Calculated properties

formula  space group  case  theory  remark  result
zinc-blende SiGe  F-43m, No. 216  Mg interstitial (Mg_i), an ordered alloy, in the lowest form on its migration path  r²SCAN  not checked against measurements  isotropic principal value of the elastic dipole (positive if it expands the crystal) (charge +2, Fermi level at the valence band top) 8.8 eV
MgO  Fm-3m  Ge on Mg's site, in its lowest form at each charge  HSE06  not checked against measurements  isotropic principal value of the elastic dipole (positive if it expands the crystal) (charge +2, Fermi level at the valence band top) 1.2 eV
TiN (titanium nitride)  -  Cd dopant on a Ti site (Cd_Ti)  RPBE  not checked against measurements  isotropic principal value of the elastic dipole (positive if it expands the crystal) 12.5 eV
Rh  Fm-3m  Ir on Rh's site  RPBE  the same calculation in PBEsol missed its lab check  isotropic principal value of the elastic dipole (positive if it expands the crystal) 0.4 eV